DFT results

Compound	Space group	Case	Method	Remark	a_iso(²⁷Al) [MHz]	Axial part b of the aluminum-27 hyperfine interaction (A∥ = A_iso + 2b) [MHz]
theta-Al2O3	C2/m	vacancy of Al, charge -2, spin 1/2, on the Al site with 4 O at a mean 1.77 Å, about Cs symmetry, nucleus: Al with 6 O at 1.85 to 2.02 Å, 1.9 Å from the atom with the most spin, mean of 2 alike	PBEsol on HSE06 geometries	the isotropic part lacks core polarization	-22.6	0.95